Calculated properties

At the hybrid DFT (HSE06) level, GdInSe2 (R-3m) shows a calculated energy band gap of 1.07 eV.
At the r²SCAN+D3(BJ) level, C18H12BrN3O3 (P-1) shows a calculated energy band gap of 2.32 eV.
At the rVV10 level, SnReS4 (C2/m) (at 2 GPa) shows a calculated energy band gap of 0.00 eV.
At the M11-L level, HfTaGe (P4/nmm) shows a calculated energy band gap of 0.00 eV.
At the DFT-PBEsol level, AlGaSnBi2 (P42/mmc) shows a calculated energy band gap of 0.00 eV.
According to DFT-PBEsol, NbAg4 (C2/m) has a calculated energy band gap of 0.00 eV.
According to DFT (r2SCAN), Pt4Al5In (Cm) has a calculated energy band gap of 0.00 eV.
At the DFT (r2SCAN) level, GaIn3AlN5 (R3m) (on the lattice of ScIn3AlN5) shows a calculated energy band gap of 0.34 eV.
According to r²SCAN+rVV10, CCl2F3I (Cmce) has a calculated energy band gap of 2.43 eV.
At the HSE12s level, FePt2 (I41/amd) (spins alternating (110) planes) shows a calculated energy band gap of 0.00 eV.
According to hybrid DFT (HSE06), Au6In5Bi (R32) (+3% uniaxial strain along [1-100]) has a calculated energy band gap of 0.00 eV.
According to DFT (LDA), HfSn2Se6 (R-3) (+2% biaxial strain in the (0001) plane, other dimensions held) has a calculated energy band gap of 0.00 eV.
At the hybrid DFT (HSE06) level, GaNbO4 (C2/m) (+4.5% biaxial strain in the (001) plane, other dimensions held) shows a calculated energy band gap of 4.93 eV.
At the vdW-DF3-opt1 level, V2MoGe2 (P4/mbm) (-1% biaxial strain in the (110) plane) shows a calculated energy band gap of 0.00 eV.
According to HISS, Cr2CdC (Cm) (spins up-up-down) has a calculated energy band gap of 0.00 eV.
According to vdW-DF-cx, HfWO4 (C2/m) (remark: doubtful: a missing or small moment may come from starting with too little spin, or none) has a calculated energy band gap of 0.00 eV.